Si(110) surface with its remaining dangling bonds terminated by H, reaction GeH3CH3(g) → GeH2CH3* + H* (dissociative adsorption) at two bonded surface atoms (bare Si and bare Si), A = 1.25 nm² per surface cell | r2SCAN+rVV10 (remark: not checked against measurements) | pre-reaction adsorption energy, negative when bound: -0.57 eV | ΔE<sub>rxn</sub> from the separated reactants to the product: -2.46 eV
silanol-terminated SiO<sub>2</sub>(101) in the α-cristobalite structure, α<sub>OH</sub> = 4.9 OH/nm² (single silanols only), reaction O-H* + TaCl5 → O-TaCl4* + HCl (first ligand exchange), A = 1.63 nm² per surface cell | r2SCAN+rVV10 (remark: not checked against measurements) | pre-reaction adsorption energy, negative when bound: -1.15 eV | reaction energy ΔE, separated reactants → separated products: -0.53 eV | reaction energy for the lowest-energy site found, between separated reactants and separated products: -0.64 eV | E<sub>rxn</sub> with the gaseous product still adsorbed, relative to the separated reactants: -1.05 eV | desorption energy of the gaseous product: 0.52 eV